formula & functional & remark & thermodynamic energy threshold E_thr at 0 K [eV] \\
\hline
reaction GeCl3(OAc)(g) + e⁻ → GeCl3⁺(g) + OAc(g) + 2e⁻ & B2GP-PLYP-D3(BJ)//ωB97X-D3(BJ) & not checked against measurements & 12.25 \\
the gas-phase dissociative ionization e⁻ + InCl(NMe3) → In(NMe3)⁺ + Cl + 2 e⁻ & CCSD(T)//ωB97X-D3(BJ) & not checked against measurements & 9.30 \\